MoTiS2Te2 (P-6m2), P_S center, site fraction 1/8 / LDA (remark: doubtful) / DOS within ~0.4 eV of E_F 0.568 states/eV per atom
Pd (Fm-3m), (001) surface, 13.7 Å film / PET-OMat-S (machine-learned potential) / surface energy per unit area 1.48 J m-2; vs measured: Pd (fcc, Fm-3m): mean surface energy 2.1 J/m²
CuNi, (11-20)-oriented slab, parent-cubic {110} orientation, thickness of about 7 Å, with replacement of the outermost copper by silver / GGA-PBEsol / E_vac − E_F 4.43 eV
B2 RhMg, (110) facet, 10.9 Å slab / GGA-PBEsol / DOS within ~0.2 eV of E_F 0.816 states/eV per atom